Simulation summary

hybrid DFT (HSE06) predicts that a regular Si-O bond near the interface of SiO2 on Si(001) (0.7 Å into the amorphous SiO2 from interface 1, total charge 0, reaction: among the atoms of Si-O + H2, a step that breaks H-H and forms Si-H and O-H) (remark: one path at one site in one model; a more direct path may be much lower; not checked against measurements) has a saddle-point energy relative to the neutral site and H$_{2}$ at infinite separation of 2.57 eV. HISS gives an O vacancy near the interface of amorphous Al$_{2}$O$_{3}$ on cubic bixbyite In$_{2}$O$_{3}$(001) (0.1 Å into the bixbyite In2O3 from interface 2, total charge 0, reaction: the O vacancy + H2 → 2 H on its cations) (remark: one path at one site in one model; may include a change elsewhere in the stack; more than one step, with one saddle converged; not checked against measurements) a saddle-point energy relative to the neutral site and H$_{2}$ at infinite separation of 2.31 eV. RPBE gives an O vacancy near the interface of amorphous SiO2 on amorphous InGaZnO4 (6.3 Å into the amorphous InGaZnO4 from interface 2, total charge 0, reaction: the O vacancy + H2 → 2 H on its cations) (remark: one path at one site in one model; not checked against measurements) a saddle-point energy relative to the neutral site and H$_{2}$ at infinite separation of 1.67 eV. r2SCAN+rVV10 predicts that O vacancy near the amorphous Al$_{2}$O$_{3}$/amorphous InGaZn$_{4}$O$_{7}$ interface (1.4 Å into the amorphous InGaZn4O7 from interface 2, total charge 0, reaction: the O vacancy + H2 → 2 H on its cations) (remark: one path at one site in one model; not checked against measurements) has a saddle-point energy relative to the neutral site and H$_{2}$ at infinite separation of 1.31 eV and an E$_{FS}$ − E(site⁰) − E(H$_{2}$, gas) of 0.11 eV.